* amorphous In-Ga-O with In:Ga = 2:1, Ga atom (bonded to 4 O; to 5 O without the defect; 2.22 Å from the defect) at an O vacancy (charge 0; the missing O was bonded to 2 In and 2 Ga; nearest metals Ga at 1.6 Å, In at 2.1 Å, Ga at 2.2 Å, In at 2.4 Å and Ga at 3.4 Å): HSE06 on r²SCAN geometries (remark: such values missed their lab check; a learned potential made the glass; the structure isn't a minimum in HSE06) nuclear quadrupole coupling constant C_Q of ⁷¹Ga 36.8 MHz
* amorphous In-Ga-O with In:Ga = 1:5, Ga atom (bonded to 5 O; 2.72 Å from the defect) at interstitial H (charge -1; as H on metal; nearest metals Ga at 1.5 Å, In at 2.2 Å, Ga at 2.7 Å, Ga at 3.1 Å and Ga at 3.2 Å): r2SCAN meta-GGA (remark: such values missed their lab check; a learned potential made the glass; usually not the lowest form at this charge) nuclear quadrupole coupling constant C_Q of ⁷¹Ga 28.2 MHz, quadrupolar asymmetry 0.88
* a-InGaZnO (In:Ga:Zn = 1:3:6), Ga atom (bonded to 4 O; 3.88 Å from the defect) at interstitial H (charge -1; as a hydroxyl; nearest metals Zn at 2.4 Å, Zn at 2.4 Å, Ga at 2.6 Å, In at 2.7 Å and Ga at 3.0 Å): LAK on r²SCAN geometries (remark: such values missed their lab check; a learned potential made the glass; metals trap two of the electrons, and in HSE06 such forms are almost never as stable as charge +1; includes a lasting rearrangement of the glass) nuclear quadrupole coupling constant C_Q of ⁷¹Ga 13.1 MHz
* amorphous Ga-Zn oxide (Ga:Zn = 5:1), Ga atom (bonded to 4 O at 1.82 to 1.86 Å), defect-free, quenched sample 8: r2SCAN meta-GGA (remark: such values missed their lab check; a learned potential made the glass; the sign means little, as η is near 1) nuclear quadrupole coupling constant C_Q of ⁷¹Ga -15.5 MHz, quadrupolar asymmetry 0.99
* a-Ga₂O₃, Ga atom (neighbours O at 1.85, 1.85 and 1.95 Å; H at 1.59 Å; nearest metal Ga at 3.09 Å; 1.59 Å from the defect) at an O vacancy holding two H (charge 0; as two H on metals; the missing O was bonded to 3 Ga; nearest metals Ga at 1.9 Å, Ga at 2.2 Å, Ga at 2.6 Å, Ga at 2.7 Å and Ga at 2.9 Å): HSE06 on r²SCAN geometries (remark: such values missed their lab check; a learned potential made the glass) nuclear quadrupole coupling constant C_Q of ⁷¹Ga -27.4 MHz, quadrupolar asymmetry 0.78
* a-InGaZnO (In:Ga:Zn = 3:2:1), Ga atom (bonded to 4 O; 3.31 Å from the defect) at an O vacancy holding one H (charge +1; as H on metal; the missing O was bonded to 2 In, 1 Ga and 1 Zn; nearest metals Ga at 1.9 Å, Zn at 2.1 Å, In at 2.3 Å, In at 2.7 Å and In at 3.2 Å): LAK on r²SCAN geometries (remark: such values missed their lab check; a learned potential made the glass; the sign means little, as η is near 1) nuclear quadrupole coupling constant C_Q of ⁷¹Ga 18.8 MHz
* a-InGaZnO (In:Ga:Zn = 1:2:1), Ga atom (bonded to 5 O; 3.89 Å from the defect) at an O vacancy (charge +2; the missing O was bonded to 2 Ga and 1 Zn; nearest metals Ga at 1.9 Å, Zn at 2.3 Å, Ga at 2.6 Å, Zn at 3.2 Å and Zn at 3.2 Å): HSE06 on r²SCAN geometries (remark: such values missed their lab check; a learned potential made the glass) nuclear quadrupole coupling constant C_Q of ⁷¹Ga 12.1 MHz
* amorphous In-Ga-O with In:Ga = 1:2, Ga atom (bonded to 4 O; 3.18 Å from the defect) at interstitial H (charge +1; as a hydroxyl; nearest metals Ga at 2.5 Å, In at 2.9 Å, In at 2.9 Å, Ga at 3.0 Å and Ga at 3.2 Å): HSE06 on r²SCAN geometries (remark: such values missed their lab check; a learned potential made the glass; the structure isn't a minimum in HSE06; the sign means little, as η is near 1) nuclear quadrupole coupling constant C_Q of ⁷¹Ga 18.1 MHz
* amorphous In-Ga-O with In:Ga = 1:1, Ga atom (neighbours O at 1.83, 1.86, 1.86 and 1.89 Å; nearest metal Ga at 3.16 Å; 3.61 Å from the defect) at interstitial H (charge +1; as a hydroxyl; nearest metals Ga at 2.5 Å, In at 2.7 Å, In at 2.7 Å, Ga at 2.8 Å and In at 3.1 Å): LAK on r²SCAN geometries (remark: such values missed their lab check; a learned potential made the glass) nuclear quadrupole coupling constant C_Q of ⁷¹Ga -16.0 MHz, quadrupolar asymmetry 0.62
* amorphous Ga-Zn-O with Ga:Zn = 2:1, Ga atom (bonded to 4 O and 1 H; to 4 O without the defect; 1.76 Å from the defect) at an O vacancy with one H 2.8 Å away (charge -1; as H on metal; the missing O was bonded to 2 Ga and 1 Zn; the metals nearest to the vacant site are Ga at 1.5 Å, Ga at 1.5 Å, Zn at 2.6 Å, Ga at 3.5 Å and Zn at 3.5 Å): LAK on r²SCAN geometries (remark: such values missed their lab check; a learned potential made the glass; metals trap two of the electrons) nuclear quadrupole coupling constant C_Q of ⁷¹Ga 17.3 MHz
* amorphous In-Ga-Zn oxide (In:Ga:Zn = 1:4:1), Ga atom (bonded to 4 O; 3.60 Å from the defect) at interstitial H (charge -1; as H on metal; nearest metals Ga at 1.6 Å, Zn at 2.7 Å, Ga at 3.1 Å, Ga at 3.2 Å and Zn at 3.3 Å): r2SCAN meta-GGA (remark: such values missed their lab check; a learned potential made the glass; usually not the lowest form at this charge; the sign means little, as η is near 1) nuclear quadrupole coupling constant C_Q of ⁷¹Ga 12.7 MHz, quadrupolar asymmetry 0.94
* reduced-density amorphous InGaZnO₄ (ρ = 5.24 g cm⁻³), Ga atom (bonded to 5 O; 3.09 Å from the defect) at an O vacancy with one H 4.2 Å away (charge -1; as H on metal; the missing O was bonded to 2 In and 1 Zn; the metals nearest to the vacant site are In at 1.6 Å, In at 1.8 Å, Zn at 2.2 Å, Zn at 2.6 Å and In at 3.4 Å): r2SCAN meta-GGA (remark: such values missed their lab check; a learned potential made the glass; metals trap two of the electrons, and in HSE06 such forms are almost never as stable as charge +1) nuclear quadrupole coupling constant C_Q of ⁷¹Ga 12.4 MHz, quadrupolar asymmetry 0.80
* amorphous Ga-Zn-O with Ga:Zn = 1:1, Ga atom (bonded to 4 O; 3.09 Å from the defect) at an O vacancy holding one H (charge +1; as H on metal; the missing O was bonded to 2 Ga and 1 Zn; nearest metals Zn at 1.9 Å, Ga at 2.0 Å, Ga at 3.1 Å, Zn at 3.3 Å and Zn at 3.5 Å): HSE06 on r²SCAN geometries (remark: such values missed their lab check; a learned potential made the glass) nuclear quadrupole coupling constant C_Q of ⁷¹Ga 17.2 MHz
* a-InGaZnO (In:Ga:Zn = 2:1:2), Ga atom (bonded to 5 O at 1.91 to 2.00 Å), defect-free, melt-quenched sample 7: r2SCAN meta-GGA (remark: such values missed their lab check; a learned potential made the glass) nuclear quadrupole coupling constant C_Q of ⁷¹Ga 17.0 MHz, quadrupolar asymmetry 0.86
* a-InGaZnO (In:Ga:Zn = 2:1:3), Ga atom (bonded to 4 O; 2.63 Å from the defect) at interstitial H (charge -1; as a hydroxyl; nearest metals Ga at 2.3 Å, Zn at 2.6 Å, Ga at 2.6 Å, In at 2.8 Å and In at 2.8 Å): HSE06 on r²SCAN geometries (remark: such values missed their lab check; a learned potential made the glass; metals trap two of the electrons, and in HSE06 such forms are almost never as stable as charge +1; includes a lasting rearrangement of the glass) nuclear quadrupole coupling constant C_Q of ⁷¹Ga 9.7 MHz
* a-InGaZnO (In:Ga:Zn = 2:3:1), Ga atom (bonded to 4 O; 3.65 Å from the defect) at an O vacancy (charge +2; the missing O was bonded to 3 In and 1 Ga; nearest metals In at 2.4 Å, In at 2.4 Å, In at 2.5 Å, Ga at 2.6 Å and Ga at 2.6 Å): HSE06 on r²SCAN geometries (remark: such values missed their lab check; a learned potential made the glass; includes a lasting rearrangement of the glass) nuclear quadrupole coupling constant C_Q of ⁷¹Ga 18.9 MHz
* a-InGaZnO (In:Ga:Zn = 2:1:1), Ga atom (bonded to 4 O; 3.81 Å from the defect) at interstitial H (charge -1; as a hydroxyl; nearest metals Ga at 2.2 Å, Zn at 2.3 Å, In at 2.4 Å, In at 3.0 Å and In at 3.0 Å): r2SCAN meta-GGA (remark: such values missed their lab check; a learned potential made the glass; it may ionize in a larger cell; metals trap two of the electrons, and in HSE06 such forms are almost never as stable as charge +1) nuclear quadrupole coupling constant C_Q of ⁷¹Ga -17.0 MHz, quadrupolar asymmetry 0.65